At the a collision-limit estimate on ωB97M-V//PBE0-D3(BJ) level, the gas-phase reaction PF5 → PF4 + F (remark: not checked against measurements) shows a maximum possible log10 k∞ at 200 °C, k∞ in s⁻¹ of -41.5, a maximum possible log10 k∞ at 300 °C, k∞ in s⁻¹ of -31.0 and a maximum possible log10 k∞ at 400 °C, k∞ in s⁻¹ of -23.7.
At the a collision-limit estimate on ωB97M-V//PBE0-D3(BJ) level, the gas-phase reaction GeHF3 → GeHF2 + F (remark: not checked against measurements) shows a maximum possible log10 k∞ at 200 °C, k∞ in s⁻¹ of -40.3, a maximum possible log10 k∞ at 300 °C, k∞ in s⁻¹ of -30.2 and a maximum possible log10 k∞ at 400 °C, k∞ in s⁻¹ of -23.1.